Calculations on monoclinic RbYHgS$_3$ (P2$_1$/m) with r2SCAN+rVV10 yield a lowest optical vibration at Γ of 37 cm⁻¹ and a highest vibration at Γ, with the longitudinal shift of 415 cm⁻¹.